{"compound": "vacuum-separated Hf₀.₅Zr₀.₅O₂ (001) slab containing 6 cation planes and constructed from the antipolar orthorhombic structure (space group Pbca)", "system": "indexed on a 10.0 × 5.2 × 5.1 Å cell, Hf and Zr in alternate planes, bare, 1 Sr for Hf and 1 O vacancy per 53 Å² cell, dopants in the outermost cation layer", "method": "LDA on r2SCAN+rVV10 geometries", "remark": "not checked against measurements", "solution energy (taking up rock-salt SrO and giving off monoclinic HfO2) [eV per Sr]": -1.196, "change on doping in the vacuum-level step (face near the dopants minus far face) [eV]": -0.68}
{"compound": "a free-standing (101) film of 6 cation layers cut from tetragonal (P42/nmc) ZrO2", "system": "indexed on a 3.6 × 3.6 × 5.2 Å cell, with 2 H2O taken up on each face, doped with 1 Sr for Zr and 1 O vacancy per 45 Å² cell, dopants in the outermost cation layer", "method": "LDA on r2SCAN+rVV10 geometries", "remark": "not checked against measurements", "solution energy (taking up rock-salt SrO and giving off monoclinic ZrO2) [eV per Sr]": -1.675}